First-principles data

crystal  symmetry  system  functional  remark  surface energy [J/m2]
tetragonal SrTe3  P-42_1m  (100) surface, 3.9-Å-thick slab  HSE06  doubtful: it includes the strain energy of another functional's geometry  0.27
SrHg3  P63/mmc  (0001) surface, 10.2 Å film  r2SCAN  -  0.51
Ti4Pd4Zn  I4/mmm  (001) surface, 3.8 Å film  PET-OMat-S (machine-learned potential)  -  1.65
orthorhombic RuSiTi  Pnma  (100) surface, 6.0-Å-thick slab  PET-MAD-S 1.6 (machine-learned potential)  -  2.71
rhombohedral BaGa4Pd2Rh  R-3m  (11-20) surface, 4.2-Å-thick slab  vdW-DF-cx  doubtful: it includes the strain energy of another functional's geometry  1.20
orthorhombic Bi2MgSr2  Cmc2_1  (100) surface, 7.3-Å-thick slab  r2SCAN  -  0.76
AlB2-type VB2  P6/mmm  (10-11) surface, 11.7 Å film  mBEEF  doubtful: it includes the strain energy of another functional's geometry  2.16
orthorhombic GeHfMo  Pnma  (100) surface, 3.5-Å-thick slab  vdW-DF2  doubtful: it includes the strain energy of another functional's geometry  1.99
tetragonal AgSe2Y  P-42_1m  (100) surface, 6.6-Å-thick slab  r2SCAN  -  0.50
monoclinic PbO2 (lead dioxide)  C2/m  (001) surface, 8.4-Å-thick slab  optB86b-vdW  doubtful: it includes the strain energy of another functional's geometry  0.95
trigonal La3N2S  P-3m1  (11-20) surface, 9.5-Å-thick slab  HSE06  doubtful: it includes the strain energy of another functional's geometry  1.15
monoclinic ordered In0.5Ga0.5S  P2_1/m  (100) surface, 12.7-Å-thick slab  r2SCAN+D3(BJ)-ATM  -  0.17
Ba2N  R-3m  (10-11) surface, 6.7 Å film  r2SCAN  -  0.28
HfZr2MoC4  R3m  (11-20) surface, 6.5 Å film  HSE06  doubtful: it includes the strain energy of another functional's geometry  3.15
rhombohedral Co4Ir3  R-3m  (11-20) surface, 3.9-Å-thick slab  SevenNet-l3i5 (machine-learned potential)  -  2.81
tetragonal AgGaZn  I4mm  (110) surface, 12.2-Å-thick slab  r2SCAN  -  0.49
tetragonal AgBO2 (silver metaborate)  I-42d  (110) surface, 14.8-Å-thick slab  revTPSS  doubtful: it includes the strain energy of another functional's geometry  0.39
hexagonal AlCa2Zn3  P6_3/mmc  (10-10) surface, 9.6-Å-thick slab  PET-OMat-S (machine-learned potential)  -  0.58
Ba2Ca3Ag2  C2/m  (110) surface, 4.2 Å film  HSE03  doubtful: it includes the strain energy of another functional's geometry  0.48
rhombohedral Cl4HNa5  R-3m  (11-20) surface, 3.9-Å-thick slab  HSE06  -  0.27
trigonal ordered HfSb0.5As0.25P0.25  P-3m1  (11-20) surface, 9.5-Å-thick slab  r2SCAN+D3(BJ)-ATM  doubtful: it includes the strain energy of another functional's geometry  1.75
tetragonal AuNiPd2  P4/mmm  (110) surface, 3.9-Å-thick slab  PBEsol+SOC  doubtful: it includes the strain energy of another functional's geometry  1.82
FePt2Au  R-3m  (11-20) surface, 4.1 Å film  PBEsol  -  2.07
fluorite-type AuIn2  -  (311) surface, 9.9-Å-thick slab  PBEsol  -  0.86
rhombohedral Au2In2Pd3Sn  R3m  (11-20) surface, 8.8-Å-thick slab  GAM  doubtful: it includes the strain energy of another functional's geometry  0.63
Mg5Zr4  I4/mmm  (101) surface, 7.6 Å film  rMS-RPBEl  doubtful: it includes the strain energy of another functional's geometry  1.37
tetragonal MoNb  P4/nmm  (100) surface, 9.0-Å-thick slab  PBEsol  -  2.78
tetragonal Cu8Ge  I4/mmm  (100) surface, 7.6-Å-thick slab  vdW-DF3-opt1  doubtful: it includes the strain energy of another functional's geometry  1.74
MgTaRh2  I4/mmm  (100) surface, 6.3 Å film  PBEsol  -  2.15
hexagonal AuSbYb  P6_3mc  (10-10) surface, 8.1-Å-thick slab  r2SCAN+D4+SOC  doubtful: it includes the strain energy of another functional's geometry  1.08
hexagonal MgNSc2  P6_3/mmc  (11-20) surface, 8.0-Å-thick slab  PBEsol  -  1.42
rhombohedral Sr4Te3  R-3m  (11-20) surface, 11.5-Å-thick slab  r2SCAN+SOC  doubtful: it includes the strain energy of another functional's geometry  0.57